First-principles data

We ran HSE06 on the As-P pair (As_{Ge}–P_{Ge}) in diamond-cubic germanium (Fd-3m, No. 227) and found that its charge-state transition level (+1/+2) referenced to the VBM is 0.24 eV, its charge-state transition level (+1/+2) under the CBM is 0.50 eV, its charge-state transition level (0/+1) referenced to the VBM is 0.35 eV and its charge-state transition level (0/+1) under the CBM is 0.40 eV.

We ran r²SCAN+rVV10 on Na3NdSc2Te6 (C2/m) and found that its E_f is -1.45 eV per atom.

We ran r2SCAN on substitutional Ti on the Hf site in ordered Hf0.5Zr0.5O2 (Pc, No. 7) (ordered mixed crystal) (remark: the host may rearrange around Ti_Hf(+2)) and found that its charge-state transition level (+1/+2) referenced to the VBM is -0.24 eV.

When a configurationally random alloy of BaMo0.9W0.1O4 (I4_1/a, No. 88) is calculated with HSE06, the theoretical energy band gap is 5.60 eV.

When substitutional Se on the As site in Sr3AlAs3 (Cmce, No. 64) (16g (0.16, 0.2, 0.62), in the defect's most favourable growth limit) is calculated with r²SCAN+rVV10 with HSE06 band edges, the E_form (E_F at midgap) is 0.45 eV.

When ordered In0.5Al0.5Sb(001) surface (P-4m2, No. 115) (half a layer of In termination above Sb) is calculated with r²SCAN+rVV10, the γ_surf is 0.78 J/m2.

We ran r2SCAN on NiPd5(100) surface (P4/mmm, No. 123) (3 Pd termination above NiPd2) and found that its E_vac − E_F is 4.64 eV.

We ran HSE06 on substitutional N on the O site in Sr3GeO5 (P4/ncc, No. 130) (Wyckoff position 16g (0.16, 0.58, 0.4)) and found that its charge-state transition level (0/+1) referenced to the VBM is 0.47 eV, its charge-state transition level (0/+1) under the CBM is 4.15 eV, its charge-state transition level (-1/0) referenced to the VBM is 1.42 eV and its charge-state transition level (-1/0) under the CBM is 3.21 eV.

When beta-nickel oxalate(001) surface (O termination above O and C, from the bulk band edges) is calculated with r²SCAN+U, the ionisation energy is 8.04 eV.

When a K-on-Cs antisite defect in CsKZrS3 (C2/c, No. 15) (optimal growth conditions for forming the defect) is calculated with r²SCAN+rVV10 with HSE06 band edges (remark: further charges may be stable), the formation energy E_f of the defect with charge 0 for a Fermi level at the top of the valence band is 0.28 eV.

We ran r²SCAN+rVV10 with HSE06 band edges on O on Se's site in GaSe2 (P1) (site 1a at 0.84 0.42 0.97) and found that its FWHM at 300 K of the luminescence from hole capture by a centre of charge -1 is 0.34 eV.

When the (0001) surface of Ge2Sb2S5 (P-3m1) (ending in S over Ge) is calculated with r²SCAN+rVV10, the γ_surf is 0.14 J/m2.

When the (100) surface of C15 CaPd2 (Fd-3m) (ending in Ca over 2 Pd and, on the other side, ending in 2 Pd over Ca) is calculated with r2SCAN, the γ_avg is 1.33 J/m2 and the mean surface stress (f_xx + f_yy)/2 (tension positive) is 1.4 N/m.

When substitutional I on the As site in zinc-blende indium arsenide (F-43m, No. 216) is calculated with DD-RSH-CAM (remark: further charges may be stable), the charge-state transition level (+1/+2) referenced to the VBM is 0.46 eV, the charge-state transition level (+1/+2) under the CBM is 0.01 eV, the charge-state transition level (0/+1) referenced to the VBM is 0.47 eV and the charge-state transition level (0/+1) under the CBM is 0.00 eV.

We ran r2SCAN on Gd3CuSiS7(11-20) surface (P6_3, No. 173) (Gd (out of GdS) termination above Gd, S (out of GdS) and S, from the bulk band edges) and found that its ionisation energy is 4.21 eV.

When the Mg-S pair (Mg_{Hf}–S_{O}) in baddeleyite-type hafnium oxide is calculated with r2SCAN, the metastable charge-state transition level (+2/+3) referenced to the VBM is -0.04 eV, the metastable charge-state transition level (+1/+2) referenced to the VBM is 2.45 eV, the metastable charge-state transition level (0/+1) referenced to the VBM is 0.98 eV, the metastable charge-state transition level (-1/0) referenced to the VBM is 2.17 eV and the metastable charge-state transition level (-2/-1) referenced to the VBM is 1.38 eV.

We ran HSE06 on the Ag-H pair (Ag_{Si}–H_{i}) in diamond cubic silicon and found that its charge-state transition level (0/+1) referenced to the VBM is 0.20 eV, its charge-state transition level (0/+1) under the CBM is 0.95 eV, its charge-state transition level (-1/0) referenced to the VBM is 0.74 eV and its charge-state transition level (-1/0) under the CBM is 0.40 eV.

We ran HSE06 on the Li-F pair (Li_{Zn}–F_{i}) in InGaZnO4 (IGZO) (P2/m, No. 10) (ordered mixed crystal) (remark: Li_Zn–F_i(+2) can rearrange into a lower defect; Li_Zn–F_i can rearrange into a lower defect; F_i can rearrange into a lower defect) and found that its complex binding energy (positive means attraction) for p-type limit, E_F = E_v is 0.32 eV.

We ran r²SCAN+U on Mn2Sn3O8(100) surface (C2/m, No. 12) (Mn termination above 2 O) and found that its m_loc of the uppermost Mn sites is 3.94 μB.

We ran r2SCAN on the (110) surface of Fe2MnSi (Fm-3m) (ending in Fe2MnSi over Fe2MnSi) and found that its m_loc of the uppermost Mn sites is 3.41 μB and its m_loc of the uppermost Fe sites is 2.49 μB.

When a Ge-on-Cu antisite defect in BaCu6Ge2S8 (Pbcm, No. 57) (Wyckoff 8e, x = 0.44, y = 0.59, z = 0.55) is calculated with r²SCAN with HSE06 band edges, the emission FWHM at 300 K for electron capture in charge state +1 is 0.34 eV.

When Hf4N(100) surface (Pm-3m, No. 221) (Hf2N termination above 2 Hf) is calculated with r2SCAN, the E_vac − E_F is 3.48 eV.

We ran r²SCAN+U on Sn2MoO6 (P4_2/mnm, No. 136) and found that its mean atomic volume is 11.9 Å3/atom.

When P on Se's site in RbAgSe4 (P212121) (site 4a at 0.14 0.36 0.82, in the growth that favours it most) is calculated with r²SCAN+rVV10 with HSE06 band edges, the E_form (E_F at midgap) is 1.53 eV.